Simulation summary

formula & space group & theory & remark & result \\
\hline
AlGa2Pd4Sc & #166 & PET-OMat-S (machine-learned potential) & - & elastic constant C44 28.77 GPa; Voigt-Reuss-Hill Poisson ratio ν_VRH 0.375; aggregate compressional wave velocity V_P 4.546 km/s; aggregate shear-wave velocity V_S 2.034 km/s; Debye temperature Θ_D from the average sound velocity 273.5 K \\
Fe8Ga & #139 & MACE-MPA-0 (machine-learned potential) & - & elastic constant C44 121.4 GPa; Voigt-Reuss-Hill Poisson ratio ν_VRH 0.297; aggregate compressional wave velocity V_P 5.999 km/s; aggregate shear-wave velocity V_S 3.223 km/s; Debye temperature Θ_D from the average sound velocity 467.1 K \\
VMoNi12Ga2 & I4/mmm & PET-OMat-S (machine-learned potential) & - & elastic constant C44 119.4 GPa; highest phonon frequency at q = 0 for the cell used in the calculation 281.1 cm⁻¹; Voigt-Reuss-Hill Poisson ratio ν_VRH 0.295; aggregate compressional wave velocity V_P 5.935 km/s; aggregate shear-wave velocity V_S 3.199 km/s; Debye temperature Θ_D from the average sound velocity 471.8 K \\
Al2SeSi & #122 & DFT-HSE06 & - & elastic constant C44 44.84 GPa; Voigt-Reuss-Hill Poisson ratio ν_VRH 0.270; aggregate compressional wave velocity V_P 6.293 km/s; aggregate shear-wave velocity V_S 3.534 km/s; Debye temperature Θ_D from the average sound velocity 409.7 K \\
Fe4Mo & #2 & EAM (force field) & - & elastic constant C44 112.4 GPa; Voigt-Reuss-Hill Poisson ratio ν_VRH 0.304; aggregate compressional wave velocity V_P 5.878 km/s; aggregate shear-wave velocity V_S 3.121 km/s; Debye temperature Θ_D from the average sound velocity 448.5 K \\
Co4IrPt & #164 & PET-OMat-S (machine-learned potential) & - & elastic constant C44 88.61 GPa; Voigt-Reuss-Hill Poisson ratio ν_VRH 0.281; aggregate compressional wave velocity V_P 5.149 km/s; aggregate shear-wave velocity V_S 2.841 km/s; Debye temperature Θ_D from the average sound velocity 404.9 K \\
AgCu2Ru & #156 & DFT-r2SCAN & doubtful & elastic constant C44 41.65 GPa; Voigt-Reuss-Hill Poisson ratio ν_VRH 0.341; aggregate compressional wave velocity V_P 4.865 km/s; aggregate shear-wave velocity V_S 2.392 km/s; Debye temperature Θ_D from the average sound velocity 334.2 K \\
Pd3RuSc4 & #123 & SevenNet-0 (machine-learned potential) & - & elastic constant C44 17.74 GPa; Voigt-Reuss-Hill Poisson ratio ν_VRH 0.440; aggregate compressional wave velocity V_P 4.558 km/s; aggregate shear-wave velocity V_S 1.496 km/s; Debye temperature Θ_D from the average sound velocity 194.0 K \\
Lu2MgO6Ti & #148 & MACE-MPA-0 (machine-learned potential) & - & elastic constant C44 62.68 GPa; Voigt-Reuss-Hill Poisson ratio ν_VRH 0.262; aggregate compressional wave velocity V_P 5.510 km/s; aggregate shear-wave velocity V_S 3.131 km/s; Debye temperature Θ_D from the average sound velocity 454.9 K \\
Ti3Mo3Al2 & R32 & SevenNet-0 (machine-learned potential) & - & elastic constant C44 65.24 GPa; Voigt-Reuss-Hill Poisson ratio ν_VRH 0.349; aggregate compressional wave velocity V_P 6.259 km/s; aggregate shear-wave velocity V_S 3.014 km/s; Debye temperature Θ_D from the average sound velocity 402.4 K \\
CdHg4Se2Te3 & #119 & DFT-PBEsol & - & elastic constant C44 19.05 GPa; Voigt-Reuss-Hill Poisson ratio ν_VRH 0.363; aggregate compressional wave velocity V_P 2.899 km/s; aggregate shear-wave velocity V_S 1.345 km/s; Debye temperature Θ_D from the average sound velocity 141.9 K \\
Al3Ga5S3Se5 & #156 & PET-OMat-S+D3(BJ) (machine-learned potential) & - & elastic constant C44 9.61 GPa; Voigt-Reuss-Hill Poisson ratio ν_VRH 0.235 \\
CdSnSb2 & I-42d & WC & - & elastic constant C44 23.10 GPa; Voigt-Reuss-Hill Poisson ratio ν_VRH 0.319; aggregate compressional wave velocity V_P 3.416 km/s; aggregate shear-wave velocity V_S 1.762 km/s; Debye temperature Θ_D from the average sound velocity 179.8 K \\
Ni4Pd & #87 & SevenNet-l3i5 (machine-learned potential) & - & elastic constant C44 86.63 GPa; Voigt-Reuss-Hill Poisson ratio ν_VRH 0.356; aggregate compressional wave velocity V_P 5.313 km/s; aggregate shear-wave velocity V_S 2.510 km/s; Debye temperature Θ_D from the average sound velocity 368.9 K \\
NiRh2Zn3 & #164 & MACE-MPA-0 (machine-learned potential) & - & elastic constant C44 46.81 GPa; Voigt-Reuss-Hill Poisson ratio ν_VRH 0.339; aggregate compressional wave velocity V_P 4.943 km/s; aggregate shear-wave velocity V_S 2.440 km/s; Debye temperature Θ_D from the average sound velocity 343.9 K \\
Co2Mo3RuSi3 & #156 & MACE-MPA-0 (machine-learned potential) & - & elastic constant C44 37.00 GPa; Voigt-Reuss-Hill Poisson ratio ν_VRH 0.368; aggregate compressional wave velocity V_P 5.716 km/s; aggregate shear-wave velocity V_S 2.609 km/s; Debye temperature Θ_D from the average sound velocity 353.8 K \\